Calculated properties

1. V4CuTe8 in F-43m: LDA (remark: doubtful: it includes the strain energy of another functional's geometry) E_form -0.23 eV/atom
2. cubic perovskite caesium magnesium fluoride, started as I4/mcm: RPA@r2SCAN E_form -3.46 eV/atom
3. alpha-cristobalite GeO2 in P41212: MACE-MPA-0 (machine-learned potential) E_form -1.79 eV/atom [measured: GeO2 (phase not stated): formation enthalpy -580 kJ/mol (298 K)]
4. N8Nb3Ta5 in Amm2: TM E_form -1.21 eV/atom
5. STaTe3Zr in P3m1: r2SCAN+D3(BJ) E_form -0.85 eV/atom
6. BaHLiO in P4/nmm: MACE-MPA-0 (machine-learned potential) E_form -1.54 eV/atom
7. AgC2GeMo4 in P-6m2: r2SCAN+SOC E_form 0.04 eV/atom
8. Al3FeRu4 in P4/mmm: GGA-PBEsol E_form -0.46 eV/atom
9. Pt2CuAl4 in C2/m: GGA-PBEsol E_form -0.61 eV/atom
10. MnPt5Ga4 in P4/mmm: r²SCAN E_form -0.57 eV/atom
11. LiBaYICl5 in P1: HSE (remark: doubtful: it includes the strain energy of another functional's geometry) E_form -2.33 eV/atom
12. Br3HgTl in Pm-3m: TPSS (remark: doubtful: it includes the strain energy of another functional's geometry) E_form -0.59 eV/atom
13. Mo3Nb2 in R-3m: r2SCAN+SOC (remark: doubtful: it includes the strain energy of another functional's geometry) E_form -0.12 eV/atom
14. As3B2Ga2N in Amm2: r²SCAN E_form 0.11 eV/atom
15. Ni4InSn2Sb in I4/mmm: HSE E_form 0.07 eV/atom
16. BaHO2V in P4/mmm: GGA-PBEsol E_form -2.01 eV/atom
17. TiSi4C5 in R3m: r²SCAN E_form -0.30 eV/atom
18. InKMo2O8 in P-3m1: r²SCAN E_form -2.17 eV/atom
19. LaRb2SSbTe3 in Pm: PET-OMat-S+D3(BJ) (machine-learned potential) E_form -1.09 eV/atom
20. CoCuW in I4mm: AM05 E_form 0.22 eV/atom
21. HfZrS2Se2 in Cm: SCAN+rVV10 (remark: doubtful: it includes the strain energy of another functional's geometry) E_form -1.66 eV/atom
22. AsPSb2Sc4 in P2/m: HSE (remark: doubtful: it includes the strain energy of another functional's geometry) E_form -1.36 eV/atom
23. Al6BAs7 in R3m: HSE (remark: doubtful: it includes the strain energy of another functional's geometry) E_form -0.46 eV/atom
24. Mg3Cd2ZnO6 in P3m1: MACE-MPA-0+D3(BJ) (machine-learned potential) E_form -2.03 eV/atom
25. MgHg5Te6 in R32: GGA-PBEsol E_form -0.16 eV/atom
26. Ag2AuSe2 in C2/m: HSE (remark: doubtful: it includes the strain energy of another functional's geometry) E_form -0.03 eV/atom
27. CdNi4Y in F-43m: HSE (remark: doubtful: it includes the strain energy of another functional's geometry) E_form -0.30 eV/atom
28. Mn3Pd11 in C2/m: GGA-PBEsol E_form -0.14 eV/atom
29. WRuCo4 in F-43m: LDA (remark: doubtful) E_form -0.03 eV/atom
30. ReV in Imma: LDA E_form -0.34 eV/atom
31. AsPZn in P3m1: GGA-PBEsol E_form 0.09 eV/atom
32. Al2N4ScY in I-4m2: BLYP (remark: doubtful: it includes the strain energy of another functional's geometry) E_form -1.53 eV/atom